First-principles data

DFT-r2SCAN gives La8Ti3W13O51 (space group P3m1) a density of 7.52 g/cm³, an energy above competing phases of 51 meV/atom, a cohesive energy of 6.75 eV/atom and a states at Fermi level of 0.15 per eV per atom.
DFT-PBEsol gives ZnGa2GeN4 (space group I-42m) (temperature: 300, grain: 20) a lattice thermal conductivity in its best direction at 300 K by the Boltzmann equation in PBEsol of 92.23 W/(m K), a mean lattice thermal conductivity with one isotope of each element at 300 K by the Boltzmann equation in PBEsol of 98.64 W/(m K), a share of the heat-carrying phonons' scattering that is by four-phonon collisions at 300 K by the Boltzmann equation in PBEsol of 3.8 %, a free path beyond which half of the heat is carried at 300 K by the Boltzmann equation in PBEsol of 364.4 nm, a lattice thermal conductivity along a at 300 K by the Boltzmann equation in PBEsol of 87.55 W/(m K) and a lattice thermal conductivity along b at 300 K by the Boltzmann equation in PBEsol of 87.55 W/(m K).
DFT-r2SCAN gives SrHf2N3 (space group P-3m1) a density of 10.17 g/cm³, an energy above competing phases of -9 meV/atom, a cohesive energy of 6.57 eV/atom and a states at Fermi level of 0.20 per eV per atom.
DFT-r2SCAN predicts that Ba₃BO₄F (space group I4/mcm, No. 140) has a formation energy of -3.06 eV per atom.
an optimally tuned hybrid (PBE-based, with a spin-orbit correction) gives ZnSnSbP (space group Cc, No. 9) a calculated excess of the least direct gap over the band gap, by the optimally tuned hybrid of 0.00 eV.
r2SCAN's bands fitted to HSE06's (with spin-orbit coupling) gives ZnBiSb (space group P4₁2₁2, No. 92) (temperature: 600, bands: hse06, carriers: electrons, doping: 19) a band gap of the bands used, in HSE06 with spin-orbit coupling of 0.89 eV.
HSE06+D3 gives CdGa₂SnP₄ (space group I4̄, No. 82) a formation energy of -0.30 eV per atom.
Meep, on r2SCAN with the gap of HSE06 gives In3GaN4 (space group Pmn21) a wire-grid extinction ratio at 193 nm of 42.3 dB and a wire-grid transmittance at 193 nm of 26 %.
G0W0 with spin-orbit coupling predicts that In₂Te₃Se₂ (space group C2/m, No. 12) has a calculated band gap of 1.68 eV.
DFT-r2SCAN gives B82-Zr₂Al (space group P6₃/mmc, No. 194) a volume of 20.6 Å³ per atom.
DFT-r2SCAN gives Zn₂InGaAs₂S₂ (space group Pm, No. 6) a shear modulus of 35 GPa and a Young's modulus of 90 GPa.
r2SCAN with the gap of HSE06, with independent particles gives CaAl₂S₃ (space group C2/m, No. 12) a film's extinction coefficient k at 193 nm of 1.40 and a film's refractive index n at 193 nm of 2.56.
DFT-r2SCAN gives TmFe₆Al₆ (space group Immm, No. 71) a bulk modulus of 121 GPa.
TASK predicts that CaSiTeO₆ (space group P6₃22, No. 182) has a calculated band gap of 4.98 eV.
r2SCAN+rVV10 gives InTe (space group P6₃/mmc, No. 194) a shear modulus of 26 GPa and a Young's modulus of 66 GPa.
DFT-r2SCAN predicts that PrPa₂Ni₃ (space group Cmcm, No. 63) (remark: 4f levels left out) has a calculated band gap of 0.00 eV.
r2SCAN+rVV10 predicts that CsGaSb₂ (space group Pna2₁, No. 33) has a magnetic moment of 0.00 μB per atom.
DFT-r2SCAN predicts that BaHfF6 (space group R-3) has a magnetic moment of 0.00 μB per atom.
Boltzmann equation in the hybrid HSE06 gives SrLa₂Nb₂WO₁₂ (space group C2/c, No. 15) (temperature: 600) a mean width of the phonons, as a share of their frequency, at 600 K by the Boltzmann equation in HSE06 of 8.11 %.
DFT-HSE06 gives NbP₂S₈ (space group P4̄n2, No. 118) a magnetic moment of 0.00 μB per atom.
MPB, on r2SCAN with the gap of HSE06 predicts that BeSbAs (space group P4₁2₁2, No. 92) has a least pitch of two waveguides at 1550 nm of 1072 nm.
r2SCAN+DMFT at 600 K with no U on the anions gives O'3-NaNiO₂ (space group C2/m, No. 12) (double counting: following, bands: r2scan, kelvin: 600, wavelength: 633) (remark: as a metal, which may be false) a gap of the paramagnet in DMFT's optics of 0.0 eV and a reflectance at 633 nm by DMFT of 22 %.
r2SCAN+U gives FeO (space group Ama2, No. 40) a formation energy of -1.28 eV per atom. Experimentally, FeO (NaCl type, Fm-3m) has a formation enthalpy of -266 kJ/mol.
r2SCAN+U predicts that Lu₄HfMo₃O₁₄ (space group R3̄, No. 148) has a density of 8.60 g/cm³ and an energy above competing phases of 28 meV/atom.